First-principles data

ThS2 (space group P-62m) | DFT-r2SCAN | magnetic moment per atom 0.0 Bohr magnetons per atom
Gd3Pt13Pb2 (space group Imm2) | DFT-r2SCAN | ΔH_f -0.8 eV atom⁻¹
BiSc4O4Br (space group #74) | DFT-HSE06 | theoretical E_g 1.2 eV
Ti2FeCo2Sb2 (space group P-4m2) | DFT-r2SCAN | largest atomic magnetic moment 2.01 μB | spontaneous magnetization 0.25 T | absolute value of the spin polarization at E_F 38 % | E(lowest non-FM order) − E(FM) 12.3 meV per magnetic atom
MgV4C4 (space group #87) | DFT-PBEsol | average volume per atom 10 Å³ per atom
RaHgSe2 (space group #26) | r2SCAN+rVV10 | ΔH_f -1.3 eV atom⁻¹
Li5Al3Mo2O10 (space group #7) | r2SCAN+U | average volume per atom 10 Å³ per atom
AlHfO2N (space group #62) | DFT-HSE06 | ΔH_f -2.6 eV atom⁻¹